DFT results

When Ba replacing Sr in intermetallic SrPt<sub>2</sub> in Fd-3m, cubic (1 of 8 replaced) is calculated with SCAN, the DOS within ~0.4 eV of E<sub>F</sub> is 0.539 states/eV per atom. When YMo<sub>4</sub>N<sub>5</sub> (yttrium molybdenum nitride) in P4/mmm, tetragonal is calculated with DFT (PBE), the DOS within ~0.4 eV of E<sub>F</sub> is 0.608 states/eV per atom. When intermetallic Ag<sub>5</sub>Bi in R32, rhombohedral is calculated with DFT (PBE), the DOS within ~0.4 eV of E<sub>F</sub> is 0.314 states/eV per atom. When TaNb<sub>2</sub>N<sub>3</sub> (tantalum niobium nitride) in Amm2, orthorhombic is calculated with DFT (PBE), the DOS within ~0.4 eV of E<sub>F</sub> is 0.105 states/eV per atom. We ran WC on Ti<sub>3</sub>CN<sub>2</sub> in P-3m1, trigonal and found that its DOS within ~0.4 eV of E<sub>F</sub> is 0.366 states/eV per atom. When WMoN (tungsten molybdenum nitride) in I-4m2, tetragonal is calculated with DFT (r2SCAN), the DOS within ~0.4 eV of E<sub>F</sub> is 0.585 states/eV per atom. We ran DFT (r2SCAN) on ScInGa2Se6 in P-3m1 and found that its DOS within ~0.4 eV of E<sub>F</sub> is 0.311 states/eV per atom. When ScTiC<sub>2</sub> (scandium titanium carbide) in R-3m, rhombohedral is calculated with WC, the DOS within ~0.4 eV of E<sub>F</sub> is 0.420 states/eV per atom.